Simulation summary

| compound | case | functional | remark | result |
|---|---|---|---|---|
| amorphous SiO₂ with 4.1×10¹⁴ OH/cm² | reaction O-H* + O-Hf(OMe)3* → (O)2Hf(OMe)2* + MeOH (later ligand exchange; following O-H* + Hf(OMe)4 → O-Hf(OMe)3* + MeOH; the grafted Hf is bonded to one O and two OH of the surface), 1.45 nm² surface cell | transition-state theory on ωB97M-V//r2SCAN+rVV10 | r2SCAN+rVV10 missed its lab check on barriers; one patch of a glass that a learned potential made; the products lie above the transition state | log10[k(100 °C)/s⁻¹] 10.6; log10[k(200 °C)/s⁻¹] 11.0; log10[k(300 °C)/s⁻¹] 11.3; log10[k(400 °C)/s⁻¹] 11.5 |
| sixfold-coordinated site on ScF₃(100) | reaction Sc* + 3 F* + SiCl4(g) → Sc vacancy + ScF2Cl(g) + SiFCl3(g) at a top Sc atom (originally bonded to 6 F), 1.62 nm² surface cell | RPBE//r2SCAN+rVV10 | r2SCAN+rVV10 missed its lab check on which materials etch; includes a rearrangement of the surface; the vacancy's form may be peculiar to r2SCAN+rVV10 | net reaction energy per atom removed 3.87 eV |
| gaseous Fe(acac)2 | name: bis(acetylacetonato)iron | ωB97M-V//ωB97X-D3(BJ) | not checked against measurements; spin-contaminated | adiabatic EA 0.08 eV |
| isolated Al₂O₃(001) slab of 6 cation layers built from the θ phase (C2/m) | indexed on a 11.8 × 2.9 × 5.6 Å cell, 2×1 cell, with 2 × (O replaced by 2 F) on each face per 34 Å² cell | r2SCAN+rVV10 | not checked against measurements | mean metal–ligand bond distance ⟨d⟩ in metal layer 1 numbered from the surface and averaged over the two faces 1.819 angstrom; mean metal–ligand bond distance ⟨d⟩ in metal layer 2 numbered from the surface and averaged over the two faces 1.850 angstrom; mean metal–ligand bond distance ⟨d⟩ in metal layer 3 numbered from the surface and averaged over the two faces 1.850 angstrom |